First-principles data

Compound & Space group & Case & Functional & Remark & Result \\
\hline
orthorhombic Ru$_2$Si$_3$ & - & $\mathrm{B_{Si}}$ defect, site 8d at 0.18 0.06 0.59 & r²SCAN with HSE06 band edges & - & transition level ε(0/-1) measured from the VBM 0.00 eV; transition level ε(0/-1) measured down from the CBM 1.09 eV \\
ordered In$_{0.875}$Al$_{0.125}$As & F$\bar{4}$3m & $\mathrm{As_{i}}$ defect & HSE06 & - & transition level ε(+3/+2) measured from the VBM 0.12 eV; transition level ε(+3/+2) measured down from the CBM 0.57 eV; transition level ε(+2/+1) measured from the VBM 0.15 eV; transition level ε(+2/+1) measured down from the CBM 0.54 eV; transition level ε(+1/0) measured from the VBM 0.33 eV; transition level ε(+1/0) measured down from the CBM 0.37 eV \\
AgCd$_2$GaS$_4$ & Pmn2$_1$ & $\mathrm{Si_{Ga}}$ defect & r²SCAN with HSE06 band edges & further charges may be stable & transition level ε(+1/0) measured from the VBM 2.19 eV; transition level ε(+1/0) measured down from the CBM 0.03 eV \\
GaVO4 & Cmcm & V vacancy & r²SCAN with HSE06 band edges & further charges may be stable & transition level ε(+2/+1) measured from the VBM 1.20 eV; transition level ε(+2/+1) measured down from the CBM 3.56 eV; transition level ε(+1/-1) measured from the VBM 2.56 eV; transition level ε(+1/-1) measured down from the CBM 2.20 eV; transition level ε(-1/-2) measured from the VBM 2.99 eV; transition level ε(-1/-2) measured down from the CBM 1.77 eV \\